DFT results

- Cu in Fm3̄m, manganese on the copper sublattice at the γus configuration for (110) slip by 1/2[11̄0]: r²SCAN (remark: not checked against measurements) E_seg at the site nearest the fault plane, negative for binding 0.028 eV, ΔE_seg (most favorable site near the fault, negative = segregation favored) -0.063 eV
- gas-phase ion-pair formation e⁻ + Rh(MeCp) → Rh⁺ + MeCp⁻ + e⁻: ωB97M-V//ωB97X-D3(BJ) (remark: not checked against measurements; an atom's spin-orbit lowering may be too small) thermochemical threshold at 0 K 8.70 eV
- gas-phase ion-pair formation e⁻ + MoO2(OMe) → MoO2⁻ + OCH3⁺ (rearranged) + e⁻: CCSD(T)//ωB97X-D3(BJ) (remark: not checked against measurements; some of this molecule's thresholds have a large triples correction) thermochemical threshold at 0 K 9.63 eV
- the aqueous conversion of [ZrCl(OH)3(H2O)2] (distorted octahedral, singlet) to [ZrCl(OH)3(H2O)] (trigonal bipyramidal, singlet), balanced by liquid water: ωB97M-V/SMD//B3LYP-D4 with no outer waters (remark: not checked against measurements) ΔG°(25 °C) 27.2 kJ mol⁻¹
- Mg and Ta co-doped wurtzite GaN (16.7% and 8.33% of cation sites, respectively), unstressed, disorder represented by a single Ga₃₆Mg₈Ta₄N₄₈ quasirandom cell: r²SCAN+rVV10 mass per unit volume 6.028 g/cm^3, effective frequency of polar phonons polarized perpendicular to c 535 1/cm, effective polar phonon frequency along c 507 1/cm
- gas-phase electron-impact dissociative ionization RuH₂(CO)₂ + e⁻ → RuH₂(CO)⁺ (rearranged) + CO + 2e⁻: r²SCAN-D4//ωB97X-D3(BJ) (remark: not checked against measurements; a ground state's spin is unsure) thermochemical threshold at 0 K 10.25 eV
- amorphous In-Ga oxide (In:Ga = 1:1), In atom (bonded to 5 O at 2.03 to 2.21 Å), defect-free, quenched sample 1: r²SCAN (remark: such values missed their lab check, which had only other elements; a learned potential made the glass) ¹¹⁵In nuclear quadrupole coupling constant (C_Q) 263 MHz, electric field gradient asymmetry parameter 0.81
- amorphous HfO2 with 6.7 OH per nm², reaction O-H* + HfCp2Cl2 → O-Hf(C5H5)Cl2* + CpH (HfCp2Cl2 = dichlorobis(cyclopentadienyl)hafnium) at a full inhibitor layer of bis(dimethylamino)dimethylsilane (bound by SiMe2(NMe2)2 + H* → SiC4H12N* + C2H7N; 1.7 per nm²), 1.19 nm² cell, gas at 10 Pa: transition-state theory on rev-vdW-DF2//r²SCAN+rVV10 (remark: not checked against measurements; from a constrained structure, not a true saddle; includes a rearrangement of the surface; one patch of a glass that a learned potential made; with estimated vibrations) log10(r_net / s⁻¹) per site at 150 °C, competing reactions neglected -26.7, log10(r_net / s⁻¹) per site at 250 °C, competing reactions neglected -22.0, log10(r_net / s⁻¹) per site at 350 °C, competing reactions neglected -18.8